formula & system & theory & remark & result \\
\hline
(0001) slab in vacuum with 7 cation layers cleaved from bulk wurtzite ZnO (space group P6_3mc) & 2×2 surface unit cell (36 Å²) with 2 each of OH⁻ and H⁺ adsorbed on the positive and negative sides, respectively & r2SCAN+rVV10 & not checked against measurements & effective coordination number in cation layer 1 (counted from the polarization's positive face) 4.3; effective coordination number in cation layer 2 (counted from the polarization's positive face) 4.0; effective coordination number in cation layer 3 (counted from the polarization's positive face) 4.0; effective coordination number in cation layer 4 (counted from the polarization's positive face) 4.0; effective coordination number in cation layer 5 (counted from the polarization's positive face) 4.0; effective coordination number in cation layer 6 (counted from the polarization's positive face) 4.0 \\
free-standing α-Al$_{2}$O$_{3}$(10-10) slab (corundum, R-3c) with 12 cation layers & Miller indices refer to a 4.8 × 4.8 × 13.0 Å cell, 2 O per 62 Å² cell on each surface replaced by 2 F each & r2SCAN+rVV10 & not checked against measurements & effective coordination number in cation layer 1 (counted from the surface, mean of both faces) 4.6; effective coordination number in cation layer 2 (counted from the surface, mean of both faces) 5.4; effective coordination number in cation layer 3 (counted from the surface, mean of both faces) 5.6; effective coordination number in cation layer 4 (counted from the surface, mean of both faces) 5.8; effective coordination number in cation layer 5 (counted from the surface, mean of both faces) 5.8; effective coordination number in cation layer 6 (counted from the surface, mean of both faces) 5.8 \\